Within r2SCAN, Cs4HgCdAsP [R3m] is found to have a shear modulus of 6 GPa and a Young's modulus of 17 GPa.

Within r2SCAN, Hg1 S4 Zn3 [Pmn2₁] is found to have a shear modulus of 29 GPa and a Young's modulus of 76 GPa.

Within r²SCAN+U, Sc2Ti3IrO12 [P2] is found to have a shear modulus of 88 GPa and a Young's modulus of 230 GPa.

MnFe6Si [Cmmm] was studied in r2SCAN, where its shear modulus equals 70 GPa and its Young's modulus equals 183 GPa.

C1 Cs2 I1 [I4̄2d] was studied in r2SCAN, where its shear modulus equals 5 GPa and its Young's modulus equals 12 GPa.

Within r²SCAN+rVV10, Bi2 Cd1 In1 Na1 [P2/m] is found to have a shear modulus of 13 GPa and a Young's modulus of 34 GPa.

Within r²SCAN+rVV10, Cu1 O7 P2 Pd1 [Cc] is found to have a shear modulus of 38.2 GPa and a Young's modulus of 100 GPa.

Within r2SCAN, Co7 H1 [R3̄m] is found to have a shear modulus of 104 GPa and a Young's modulus of 267 GPa.

Within r²SCAN+U, CuB2O4 [I41/amd] is found to have a shear modulus of 37 GPa and a Young's modulus of 101 GPa.

Within r2SCAN, In13P11S3 [P3] is found to have a shear modulus of 28 GPa and a Young's modulus of 72 GPa.

Within r2SCAN, RbK5Si6B18 [P-3m1] is found to have a shear modulus of 86 GPa and a Young's modulus of 199 GPa.

Ba1 Fe1 Ni1 P2 [I4̄m2] was studied in r2SCAN, where its shear modulus equals 46 GPa and its Young's modulus equals 115 GPa.

Cu1 Lu1 O3 [R3c] was studied in r²SCAN+U, where its shear modulus equals 66 GPa and its Young's modulus equals 172 GPa.

Within r²SCAN+U+rVV10, Br2 Fe3 O14 Sb7 [R3] is found to have a shear modulus of 12 GPa and a Young's modulus of 33 GPa.

O8 Rh3 Ru1 [Immm] was studied in r2SCAN, where its shear modulus equals 106 GPa and its Young's modulus equals 280 GPa.

Br32 Cd17 [R3̄] was studied in r²SCAN+rVV10, where its shear modulus equals 10 GPa and its Young's modulus equals 28 GPa.